DFT results

Within BEEF-vdW, neutral antisite Mo on the Ta sublattice (next to 2 Mo and 6 W) in triclinic Mo2 Ta3 W3 (space group P-1, no. 2) (32-atom cell, from the pure elements) (remark: doubtful: it includes the strain energy of another functional's geometry) is found to have a formation energy E_f of 0.07 eV.

Within r²SCAN+rVV10, a neutral I interstitial in rhombohedral Ca1 I1 Te1 Tl1 (space group R3m, no. 160) (28-atom cell, from the pure elements) is found to have a formation energy E_f of 0.75 eV.

Within HSE06 hybrid DFT, a neutral Al vacancy (4-fold site) in SrAl3Si (space group I4mm) (45-atom cell, from the pure elements) (remark: doubtful: it includes the strain energy of another functional's geometry) is found to have a formation energy E_f of 0.54 eV.

Within LAK, neutral He in an interstitial position in orthorhombic nickel monoboride (NiB) (space group Cmcm, no. 63) (24-atom cell, B-rich) (remark: doubtful: it includes the strain energy of another functional's geometry) is found to have a formation energy E_f of 6.21 eV.

A neutral H interstitial in CeMnSi (space group P4/nmm) (24-atom cell, from the pure elements) was studied in DFT (PBEsol), where its formation energy E_f equals -0.56 eV.

Within HSE06 hybrid DFT, the neutral Sn vacancy (2-fold site) in monoclinic Ge2 S1 Sn2 Te3 (space group Pm, no. 6) (32-atom cell, from the pure elements) (remark: doubtful: it includes the strain energy of another functional's geometry) is found to have a formation energy E_f of 1.63 eV.

Within r2SCAN meta-GGA, a neutral Cs vacancy in Cs2LiCrI6 (space group P-3m1) (30-atom cell, from the pure elements) is found to have a formation energy E_f of 4.64 eV.

Within DFT (PBEsol), the neutral Pd vacancy in orthorhombic Au1 Ba5 Pd2 (space group Fmmm, no. 69) (32-atom cell, from the pure elements) (remark: doubtful: it relaxed to a cell whose proportions differ from the given one's by over 8%) is found to have a formation energy E_f of 1.47 eV.

Within DFT-LDA, a neutral Y-on-Pd antisite in YPdGa2 (space group Cmcm) (32-atom cell, from the pure elements) (remark: doubtful: it includes the strain energy of another functional's geometry) is found to have a formation energy E_f of 2.42 eV.

Neutral antisite Al on the Ge sublattice in tetragonal Al3 Au4 Ge1 Sr2 (space group P-4m2, no. 115) (40-atom cell, from the pure elements) was studied in DFT (PBEsol), where its formation energy E_f equals -0.49 eV.

Neutral antisite Al on the Fe sublattice in rhombohedral Al1 Fe1 La2 O6 (space group R-3, no. 148) (40-atom cell, from the pure elements) was studied in HSE06 hybrid DFT (remark: not the ground state; doubtful: it includes the strain energy of another functional's geometry), where its formation energy E_f equals -3.55 eV.

Within r²SCAN+D3(BJ)-ATM, neutral antisite In on the Al sublattice (site 1 of 4) in tetragonal ordered In0.25Al0.75P (space group P-4m2, no. 115) (32-atom cell, from the pure elements) is found to have a formation energy E_f of 0.80 eV.

Within r²SCAN+SOC, a neutral Cu-on-Mo antisite (8-fold site) in Nb5Mo4Cu (space group P4/mmm) (40-atom cell, from the pure elements) (remark: doubtful: it includes the strain energy of another functional's geometry) is found to have a formation energy E_f of 0.86 eV.

Neutral antisite Ca on the Ba sublattice in tetragonal ordered Ba0.8Ca0.2F2 (space group I4/m, no. 87) (30-atom cell, from the pure elements) was studied in DFT (PBEsol), where its formation energy E_f equals 0.28 eV.

Within r2SCAN meta-GGA, a neutral He interstitial in CsMg2Zn2As3 (space group Pmmm) (32-atom cell, from the pure elements) is found to have a formation energy E_f of 0.64 eV.

Within DFT (PBEsol), the neutral Al vacancy in tetragonal Al1 Cu2 Ta1 (space group P4mm, no. 99) (32-atom cell, from the pure elements) is found to have a formation energy E_f of 2.85 eV.

Within r2SCAN meta-GGA, the neutral Se vacancy (site 6 of 8) in trigonal ordered Cd0.875Hg0.125Se (space group P3m1, no. 156) (48-atom cell, from the pure elements) is found to have a formation energy E_f of 3.16 eV.

Neutral antisite Sc on the Sn sublattice in hexagonal Sb3 Sc10 Sn3 (space group P-62m, no. 189) (32-atom cell, from the pure elements) was studied in HSE06 hybrid DFT (remark: doubtful: it includes the strain energy of another functional's geometry), where its formation energy E_f equals 3.26 eV.

Within HSE06 hybrid DFT, a neutral Nb interstitial in monoclinic Ca1 Nb3 O8 (space group Cm, no. 8) (36-atom cell, from the pure elements) (remark: doubtful: it includes the strain energy of another functional's geometry) is found to have a formation energy E_f of 2.10 eV.

The neutral Al vacancy (13-fold site) in tetragonal Al4 Co1 (space group I4/mmm, no. 139) (25-atom cell, Co-rich) was studied in AM05 (remark: doubtful: it includes the strain energy of another functional's geometry), where its formation energy E_f equals 2.04 eV.

Within HSE06 hybrid DFT, a neutral P vacancy (site 1 of 2) in KNaMg2P2 (space group P4mm) (24-atom cell, from the pure elements) (remark: doubtful: it includes the strain energy of another functional's geometry) is found to have a formation energy E_f of 3.64 eV.

Within PET-OMat-S (machine-learned potential), a neutral H vacancy (site 2 of 2) in CaH2CdO2Cl2 (space group P3m1) (32-atom cell, from the pure elements) is found to have a formation energy E_f of 2.58 eV.

A neutral H interstitial in Ca2PdIn (space group P4/mmm) (32-atom cell, from the pure elements) was studied in r²SCAN+SOC, where its formation energy E_f equals -0.43 eV.

The neutral S vacancy in rhombohedral C1 N3 S3 Sc8 (space group R-3m, no. 166) (30-atom cell, from the pure elements) was studied in DFT (PBEsol), where its formation energy E_f equals 4.07 eV.